Computed values

Pd₂Si(10-10) contact to InPO₄(010); r2SCAN+rVV10 with HSE06 band edges (remark: this method failed a lab check: a barrier's change between two metals on one substrate); electron injection barrier 1.14 eV; hole injection barrier 3.39 eV
Au(111) contact to Sm₂O₂S(0001); r2SCAN+rVV10 with HSE06 band edges (remark: this method failed a lab check: a barrier's change between two metals on one substrate; 4f levels left out); electron injection barrier 2.16 eV; hole injection barrier 1.77 eV
a-Ca₀.₈Al₀.₂O₁.₁/GaN gate stack; r2SCAN with hybrid band edges (remark: a learned potential made the glass; this method failed a lab check: barrier for electrons); electron barrier height 1.40 eV
Al(111)–ML MoSe₂ interface; r2SCAN+rVV10 with HSE06 band edges (remark: this method failed a lab check: a barrier's change between two contacts, against spectra); electron injection barrier 0.492 eV; hole injection barrier 1.31 eV
In(001) contact to Cu₃PSe₄(110); r2SCAN+rVV10 with HSE06 band edges (remark: this method failed a lab check: a barrier's change between two metals on one substrate); electron injection barrier 0.274 eV; hole injection barrier 0.797 eV
Ag₂F(10-10) contact to MgMoN₂(10-12); r2SCAN+rVV10 with HSE06 band edges (remark: this method failed a lab check: a barrier's change between two metals on one substrate); electron injection barrier 1.29 eV; hole injection barrier -0.0157 eV
P63/mmc Ta2GaC(0001) on P-62m SrAs(10-10); r2SCAN+rVV10 with HSE06 band edges (remark: this method failed a lab check: a barrier's change between two metals on one substrate); electron injection barrier -0.0930 eV; hole injection barrier 0.664 eV
WC/CdTe(001) stack; r2SCAN with HSE06 band edges (remark: this method failed a lab check: a barrier's change between two contacts on one III–V crystal; this method failed a lab check: a barrier's change between two nitrides or other such compounds on Si or Ge); electron injection barrier 0.483 eV; hole injection barrier 0.760 eV
ZrSi₂(010) contact to Li₂PdO₂(001), lattice match 2; r2SCAN+rVV10 with HSE06 band edges (remark: this method failed a lab check: a barrier's change between two metals on one substrate); electron injection barrier 1.03 eV; hole injection barrier 2.21 eV
NdPt₂(110) contact to CeO₂(110); r2SCAN+rVV10 with HSE06 band edges (remark: this method failed a lab check: a barrier's change between two metals on one substrate; 4f levels left out); electron injection barrier 0.717 eV; hole injection barrier 2.76 eV
NiGa/InGaAs₂(001) stack; r2SCAN with HSE06 band edges (remark: this method failed a lab check: a barrier's change between two contacts on one III–V crystal; this method failed a lab check: a barrier's change between two nitrides or other such compounds on Si or Ge); electron injection barrier 0.0784 eV; hole injection barrier 0.440 eV
Pd(100)–ML SnO interface; r2SCAN+rVV10 with HSE06 band edges (remark: the sheet didn't stay whole; this method failed a lab check: a barrier's change between two contacts, against spectra); electron injection barrier 2.04 eV; hole injection barrier 1.95 eV
I4/mmm VNi3(001) on P4/nmm NaMgAs(001); r2SCAN+rVV10 with HSE06 band edges (remark: this method failed a lab check: a barrier's change between two metals on one substrate); electron injection barrier 0.208 eV; hole injection barrier 1.55 eV
P42/mnm MoO2(101) on R-3m B6O(01-12); r2SCAN+rVV10 with HSE06 band edges (remark: this method failed a lab check: a barrier's change between two metals on one substrate); electron injection barrier 1.81 eV; hole injection barrier 0.998 eV
Pd₃B(001) contact to InSb(110); r2SCAN+rVV10 with HSE06 band edges (remark: this method failed a lab check: a barrier's change between two metals on one substrate); electron injection barrier -0.0236 eV; hole injection barrier 0.240 eV
hexagonal La(0001) contact to SrZn₂As₂(0001); r2SCAN+rVV10 with HSE06 band edges (remark: this method failed a lab check: a barrier's change between two metals on one substrate); electron injection barrier 0.500 eV; hole injection barrier 0.588 eV
Sm/AlGaSb₂(001) stack; r2SCAN with HSE06 band edges (remark: this method failed a lab check: a barrier's change between two contacts on one III–V crystal; this method failed a lab check: a barrier's change between two nitrides or other such compounds on Si or Ge; 4f levels left out); electron injection barrier 0.127 eV; hole injection barrier 0.721 eV
Pb(110)–ML InSe interface; r2SCAN+rVV10 with HSE06 band edges (remark: this method failed a lab check: a barrier's change between two contacts, against spectra); electron injection barrier 0.122 eV; hole injection barrier 2.29 eV
In(101)–ML WS₂ interface; r2SCAN+rVV10 with HSE06 band edges (remark: this method failed a lab check: a barrier's change between two contacts, against spectra); electron injection barrier 0.306 eV; hole injection barrier 1.76 eV
CuZn(110) coating on YAlO₃(001) (orthorhombic perovskite type); r2SCAN+rVV10 with HSE06 band edges; electron injection barrier 3.32 eV
Ir(100) contact to RuS₂(100); r2SCAN+rVV10 with HSE06 band edges (remark: this method failed a lab check: a barrier's change between two metals on one substrate); electron injection barrier 0.500 eV; hole injection barrier 1.25 eV
Fm-3m Cu(100) on I-42d ZnSnAs2(100); r2SCAN+rVV10 with HSE06 band edges (remark: this method failed a lab check: a barrier's change between two metals on one substrate); electron injection barrier 0.394 eV; hole injection barrier 0.249 eV
ZrC(100) contact to BaMg₂Sb₂(0001), lattice match 2; r2SCAN+rVV10 with HSE06 band edges (remark: this method failed a lab check: a barrier's change between two metals on one substrate); electron injection barrier 0.122 eV; hole injection barrier 1.04 eV
Zr(0001) contact to LaCrO₃(110); r2SCAN+rVV10 with HSE06 band edges (remark: this method failed a lab check: a barrier's change between two metals on one substrate); electron injection barrier 1.61 eV; hole injection barrier 2.80 eV